DFT results

BeCd2MgTe4 (space group Pm) by PBEsol -> lowest optical phonon frequency at Γ (imaginary shown as negative) 24.75 cm^-1, mean electronic dielectric constant ε_∞ 7.529, orientationally averaged refractive index in the long-wavelength limit 2.744
AlBeGaTe4 (space group I-4), biaxially strained by +1.6% in the (001) plane, cell otherwise fixed by PET-MAD-S 1.6+D3(BJ) (machine-learned potential) -> lowest optical phonon frequency at Γ (imaginary shown as negative) 73.59 cm^-1